First-principles data

formula & system & functional & remark & ¹⁷O QCC (C_Q) [MHz] \\
\hline
low-density a-InGaZnO$_4$ (ρ = 5.53 g/cm³) & O atom (bonded to 2 In, 1 Ga and 1 Zn at 1.89 to 2.26 Å), no defects, quench #8 & HSE06 on r²SCAN geometries & such values missed their lab check; a learned potential made the glass; the sign means little, as η is near 1 & 2.77 \\